[optB88-vdW] tetragonal GaGe2Sb (I-42d, tetragonal), neutral lithium in an interstitial position, 32-atom supercell: D(E) averaged from about 0.4 eV below to about 0.4 eV above EF = 0.197 states/eV per atom
[LDA] triclinic ordered Mg0.8Zn0.2In (P-1, triclinic), neutral magnesium interstitial, 30-atom supercell (remark: doubtful: a label or description may not fit the structure that was computed): D(E) averaged from about 0.4 eV below to about 0.4 eV above EF = 0.376 states/eV per atom
[r2SCAN] orthorhombic UMoC2 (Pnma, orthorhombic): D(E) averaged from about 0.4 eV below to about 0.4 eV above EF = 0.937 states/eV per atom
[r2SCAN] trigonal Co2PtCu4Al3 (P3m1, trigonal): D(E) averaged from about 0.4 eV below to about 0.4 eV above EF = 0.470 states/eV per atom, spin polarization ratio near the Fermi energy = -23.92 %, largest on-site spin moment = 1.827 Bohr magnetons
[SOGGA11] FeCoPt2 (I4/mmm): D(E) averaged from about 0.4 eV below to about 0.4 eV above EF = 0.974 states/eV per atom, spin polarization ratio near the Fermi energy = -47.79 %, largest on-site spin moment = 3.000 Bohr magnetons
[PBEsol] monoclinic Nb5W2Mo5 (C2/m, monoclinic), tantalum-on-niobium substitution (next to 6 Mo, 6 Nb and 2 W), site fraction 1/15: D(E) averaged from about 0.4 eV below to about 0.4 eV above EF = 0.597 states/eV per atom
[r2SCAN+rVV10] hexagonal Ti6Al3C2N (P6322, hexagonal): D(E) averaged from about 0.4 eV below to about 0.4 eV above EF = 0.391 states/eV per atom
[r2SCAN] cubic perovskite SrFeO3 (Pm-3m, cubic): D(E) averaged from about 0.4 eV below to about 0.4 eV above EF = 0.164 states/eV per atom, spin polarization ratio near the Fermi energy = 10.28 %, largest on-site spin moment = 3.291 Bohr magnetons; vs observed: ordered moment 2.7 μB (cubic perovskite, for Fe, 77 K, stoichiometric, helical order)
[LDA] Mo2C (P-31m): D(E) averaged from about 0.4 eV below to about 0.4 eV above EF = 0.660 states/eV per atom
[HSE06] ThRh2B2C (I4/mmm), S substituting for B, 1 in 10: D(E) averaged from about 0.4 eV below to about 0.4 eV above EF = 0.218 states/eV per atom
[r2SCAN+SOC] Y2BiO2 (I4/mmm), In substituting for Bi, 11.1% In (remark: doubtful): D(E) averaged from about 0.4 eV below to about 0.4 eV above EF = 0.171 states/eV per atom
[r2SCAN] tetragonal Sc2InAlC (P4/mmm, tetragonal), gallium-on-indium substitution, site fraction 1/6: D(E) averaged from about 0.4 eV below to about 0.4 eV above EF = 0.232 states/eV per atom